First-principles data

AlSb/Cd0.8125Hg0.1875Se heterojunction (substrate: GaSb(110))
functional: HSE06 + spin-orbit coupling
remark: this method failed a lab check: barrier for electrons
CBM of Cd0.8125Hg0.1875Se relative to AlSb: -1.374 eV

GaAs0.625Sb0.375/In0.5625Al0.125Ga0.3125As0.875Sb0.125 on GaAs0.625Sb0.375(001)
functional: HSE06 + spin-orbit coupling
CBM of In0.5625Al0.125Ga0.3125As0.875Sb0.125 relative to GaAs0.625Sb0.375: -0.299 eV
VBM of GaAs0.625Sb0.375 relative to In0.5625Al0.125Ga0.3125As0.875Sb0.125: 0.186 eV
computed bandgap of GaAs0.625Sb0.375: 0.766 eV
computed bandgap of In0.5625Al0.125Ga0.3125As0.875Sb0.125: 0.653 eV

La0.5Y0.5GaO3/NaNbO3 on NaNbO3(001)
functional: a dielectric-dependent hybrid + spin-orbit coupling
remark: this method failed a lab check: barrier for electrons
CBM of NaNbO3 relative to La0.5Y0.5GaO3: -2.499 eV

β-Al0.5In0.25Ga1.25O3/β-In0.5Al0.5GaO3 heterojunction (substrate: β-Ga2O3(001))
functional: a dielectric-dependent hybrid + spin-orbit coupling
CBM of β-In0.5Al0.5GaO3 relative to β-Al0.5In0.25Ga1.25O3: -0.206 eV
computed bandgap of β-Al0.5In0.25Ga1.25O3: 5.159 eV
computed bandgap of β-In0.5Al0.5GaO3: 4.815 eV

In0.375Ga0.625As0.375P0.625/Al0.4375Ga0.5625As on GaAs(001)
functional: HSE06 + spin-orbit coupling
CBM of Al0.4375Ga0.5625As relative to In0.375Ga0.625As0.375P0.625: 0.351 eV
VBM of In0.375Ga0.625As0.375P0.625 relative to Al0.4375Ga0.5625As: 0.005 eV
computed bandgap of In0.375Ga0.625As0.375P0.625: 1.560 eV
computed bandgap of Al0.4375Ga0.5625As: 1.916 eV

GaSb/In0.625Al0.3125Ga0.0625As0.8125Sb0.1875 on GaSb(001)
functional: HSE06 + spin-orbit coupling
CBM of In0.625Al0.3125Ga0.0625As0.8125Sb0.1875 relative to GaSb: -0.494 eV
VBM of GaSb relative to In0.625Al0.3125Ga0.0625As0.8125Sb0.1875: 0.532 eV
computed bandgap of GaSb: 0.589 eV
computed bandgap of In0.625Al0.3125Ga0.0625As0.8125Sb0.1875: 0.627 eV

InP/Ga0.25In0.75P heterojunction (substrate: InP(001))
functional: HSE06 + spin-orbit coupling
CBM of Ga0.25In0.75P relative to InP: 0.043 eV
VBM of InP relative to Ga0.25In0.75P: -0.090 eV
computed bandgap of InP: 1.384 eV
computed bandgap of Ga0.25In0.75P: 1.337 eV

CaTiO3/Pb0.5Sr0.5TiO3 heterojunction (substrate: Pb0.5Sr0.5TiO3(001))
functional: a dielectric-dependent hybrid + spin-orbit coupling
remark: this method failed a lab check: barrier for electrons
CBM of Pb0.5Sr0.5TiO3 relative to CaTiO3: -0.223 eV

AlAs0.4375P0.5625/Al0.0625Ga0.9375As0.6875P0.3125 on GaAs(001)
functional: HSE06 + spin-orbit coupling
CBM of Al0.0625Ga0.9375As0.6875P0.3125 relative to AlAs0.4375P0.5625: 0.350 eV
VBM of AlAs0.4375P0.5625 relative to Al0.0625Ga0.9375As0.6875P0.3125: -0.636 eV
computed bandgap of AlAs0.4375P0.5625: 1.902 eV
computed bandgap of Al0.0625Ga0.9375As0.6875P0.3125: 1.616 eV

LaSc0.25Al0.75O3/LaAlO3 heterojunction (substrate: LaSc0.25Al0.75O3(001))
functional: a dielectric-dependent hybrid + spin-orbit coupling
remark: this method failed a lab check: barrier for electrons
CBM of LaAlO3 relative to LaSc0.25Al0.75O3: -0.394 eV

Mg0.875Hg0.125Se/CdSe0.0625S0.9375 heterojunction (substrate: InP(001))
functional: HSE06 + spin-orbit coupling
CBM of CdSe0.0625S0.9375 relative to Mg0.875Hg0.125Se: -0.630 eV
VBM of Mg0.875Hg0.125Se relative to CdSe0.0625S0.9375: 0.032 eV
computed bandgap of Mg0.875Hg0.125Se: 2.630 eV
computed bandgap of CdSe0.0625S0.9375: 2.033 eV

In0.6875Al0.3125As0.0625Sb0.9375/In0.5625Al0.4375Sb on InSb(001)
functional: HSE06 + spin-orbit coupling
CBM of In0.5625Al0.4375Sb relative to In0.6875Al0.3125As0.0625Sb0.9375: 0.228 eV
VBM of In0.6875Al0.3125As0.0625Sb0.9375 relative to In0.5625Al0.4375Sb: 0.029 eV
computed bandgap of In0.6875Al0.3125As0.0625Sb0.9375: 0.347 eV
computed bandgap of In0.5625Al0.4375Sb: 0.604 eV

GaSb0.6875As0.3125/InSb0.1875As0.8125 heterojunction (substrate: InAs(001))
functional: HSE06 + spin-orbit coupling
CBM of InSb0.1875As0.8125 relative to GaSb0.6875As0.3125: -0.512 eV
VBM of GaSb0.6875As0.3125 relative to InSb0.1875As0.8125: 0.272 eV
computed bandgap of GaSb0.6875As0.3125: 0.353 eV
computed bandgap of InSb0.1875As0.8125: 0.112 eV

Ga0.8125In0.1875As/GaAs heterojunction (substrate: Al0.25Ga0.75As(001))
functional: HSE06 + spin-orbit coupling
CBM of GaAs relative to Ga0.8125In0.1875As: 0.192 eV
VBM of Ga0.8125In0.1875As relative to GaAs: 0.071 eV
computed bandgap of Ga0.8125In0.1875As: 1.031 eV
computed bandgap of GaAs: 1.295 eV

Ga0.5Al0.5N/AlN heterojunction (substrate: Ga0.5Al0.5N(0001))
functional: HSE06 + spin-orbit coupling
CBM of AlN relative to Ga0.5Al0.5N: 0.797 eV
computed bandgap of Ga0.5Al0.5N: 4.297 eV
computed bandgap of AlN: 5.356 eV

β-Ga1.5Al0.5O3/β-Al0.25In0.25Ga1.5O3 heterojunction (substrate: β-Ga1.5Al0.5O3(−201))
functional: a dielectric-dependent hybrid + spin-orbit coupling
CBM of β-Al0.25In0.25Ga1.5O3 relative to β-Ga1.5Al0.5O3: -0.296 eV
computed bandgap of β-Ga1.5Al0.5O3: 5.554 eV
computed bandgap of β-Al0.25In0.25Ga1.5O3: 5.115 eV

β-Ga0.5Al1.5O3/β-Ga1.25Al0.75O3 heterojunction (substrate: β-Al0.25Ga1.75O3(010))
functional: a dielectric-dependent hybrid + spin-orbit coupling
CBM of β-Ga1.25Al0.75O3 relative to β-Ga0.5Al1.5O3: -0.708 eV
computed bandgap of β-Ga0.5Al1.5O3: 6.705 eV
computed bandgap of β-Ga1.25Al0.75O3: 5.848 eV

Hg0.4375Zn0.5625S0.8125Se0.1875/ZnSe0.75S0.25 heterojunction (substrate: GaAs(001))
functional: HSE06 + spin-orbit coupling
CBM of ZnSe0.75S0.25 relative to Hg0.4375Zn0.5625S0.8125Se0.1875: 0.973 eV
VBM of Hg0.4375Zn0.5625S0.8125Se0.1875 relative to ZnSe0.75S0.25: -0.141 eV
computed bandgap of Hg0.4375Zn0.5625S0.8125Se0.1875: 1.590 eV
computed bandgap of ZnSe0.75S0.25: 2.423 eV

InAs/Hg0.125Cd0.3125Mg0.5625Se on InAs(110)
functional: HSE06 + spin-orbit coupling
remark: this method failed a lab check: barrier for electrons
CBM of Hg0.125Cd0.3125Mg0.5625Se relative to InAs: 0.563 eV

AlSb0.125As0.875/AlAs heterojunction (substrate: GaAs(001))
functional: HSE06 + spin-orbit coupling
CBM of AlAs relative to AlSb0.125As0.875: 0.046 eV
VBM of AlSb0.125As0.875 relative to AlAs: 0.301 eV
computed bandgap of AlSb0.125As0.875: 1.624 eV
computed bandgap of AlAs: 1.971 eV

Sn0.125Ge0.875/Cd0.875Zn0.125S heterojunction (substrate: Sn0.125Ge0.875(110))
functional: HSE06 + spin-orbit coupling
remark: this method failed a lab check: barrier for electrons
CBM of Cd0.875Zn0.125S relative to Sn0.125Ge0.875: -0.118 eV

AlSb0.4375As0.5625/Al0.5625In0.4375As heterojunction (substrate: InP(001))
functional: HSE06 + spin-orbit coupling
CBM of Al0.5625In0.4375As relative to AlSb0.4375As0.5625: -0.249 eV
VBM of AlSb0.4375As0.5625 relative to Al0.5625In0.4375As: 0.224 eV
computed bandgap of AlSb0.4375As0.5625: 1.553 eV
computed bandgap of Al0.5625In0.4375As: 1.528 eV

Zn0.0625Cd0.9375Te/Hg0.3125Cd0.6875Te on CdTe(001)
functional: HSE06 + spin-orbit coupling
CBM of Hg0.3125Cd0.6875Te relative to Zn0.0625Cd0.9375Te: -0.420 eV
VBM of Zn0.0625Cd0.9375Te relative to Hg0.3125Cd0.6875Te: -0.153 eV
computed bandgap of Zn0.0625Cd0.9375Te: 1.268 eV
computed bandgap of Hg0.3125Cd0.6875Te: 0.696 eV

AlAs/Ga0.5625In0.4375P heterojunction (substrate: GaAs(001))
functional: HSE06 + spin-orbit coupling
CBM of Ga0.5625In0.4375P relative to AlAs: 0.077 eV
VBM of AlAs relative to Ga0.5625In0.4375P: -0.093 eV
computed bandgap of AlAs: 1.971 eV
computed bandgap of Ga0.5625In0.4375P: 1.955 eV

CdTe/Cd0.8125Mg0.1875Se0.125Te0.875 heterojunction (substrate: CdTe(001))
functional: HSE06 + spin-orbit coupling
CBM of Cd0.8125Mg0.1875Se0.125Te0.875 relative to CdTe: 0.013 eV
VBM of CdTe relative to Cd0.8125Mg0.1875Se0.125Te0.875: 0.139 eV
computed bandgap of CdTe: 1.266 eV
computed bandgap of Cd0.8125Mg0.1875Se0.125Te0.875: 1.419 eV

Ge/Ga0.3125Al0.6875As heterojunction (substrate: GaAs(110))
functional: HSE06 + spin-orbit coupling
remark: this method failed a lab check: barrier for electrons
CBM of Ga0.3125Al0.6875As relative to Ge: 0.195 eV

Al0.9375In0.0625As/Ga0.4375Al0.5625As heterojunction (substrate: GaAs(001))
functional: HSE06 + spin-orbit coupling
CBM of Ga0.4375Al0.5625As relative to Al0.9375In0.0625As: 0.215 eV
VBM of Al0.9375In0.0625As relative to Ga0.4375Al0.5625As: -0.182 eV
computed bandgap of Al0.9375In0.0625As: 1.923 eV
computed bandgap of Ga0.4375Al0.5625As: 1.956 eV

InAs0.1875P0.75Sb0.0625/In0.4375Al0.5625P0.625Sb0.375 on InP(001)
functional: HSE06 + spin-orbit coupling
CBM of In0.4375Al0.5625P0.625Sb0.375 relative to InAs0.1875P0.75Sb0.0625: 0.735 eV
VBM of InAs0.1875P0.75Sb0.0625 relative to In0.4375Al0.5625P0.625Sb0.375: -0.135 eV
computed bandgap of InAs0.1875P0.75Sb0.0625: 0.917 eV
computed bandgap of In0.4375Al0.5625P0.625Sb0.375: 1.517 eV

BaGe0.25Ti0.75O3/PbTi0.5Sn0.5O3 heterojunction (substrate: PbTi0.5Sn0.5O3(001))
functional: a dielectric-dependent hybrid + spin-orbit coupling
remark: this method failed a lab check: barrier for electrons
CBM of PbTi0.5Sn0.5O3 relative to BaGe0.25Ti0.75O3: 0.663 eV

AlP0.375As0.625/Ga0.6875In0.3125P heterojunction (substrate: GaAs(110))
functional: HSE06 + spin-orbit coupling
CBM of Ga0.6875In0.3125P relative to AlP0.375As0.625: 0.198 eV
VBM of AlP0.375As0.625 relative to Ga0.6875In0.3125P: -0.260 eV
computed bandgap of AlP0.375As0.625: 1.986 eV
computed bandgap of Ga0.6875In0.3125P: 1.924 eV

NaTaO3/NaNbO3 heterojunction (substrate: LaAlO3(001))
functional: a dielectric-dependent hybrid + spin-orbit coupling
remark: this method failed a lab check: barrier for electrons
CBM of NaNbO3 relative to NaTaO3: -0.745 eV

In0.9375Al0.0625As0.9375Sb0.0625/GaSb heterojunction (substrate: GaSb(001))
functional: HSE06 + spin-orbit coupling
CBM of GaSb relative to In0.9375Al0.0625As0.9375Sb0.0625: 0.800 eV
VBM of In0.9375Al0.0625As0.9375Sb0.0625 relative to GaSb: -0.509 eV
computed bandgap of In0.9375Al0.0625As0.9375Sb0.0625: 0.298 eV
computed bandgap of GaSb: 0.589 eV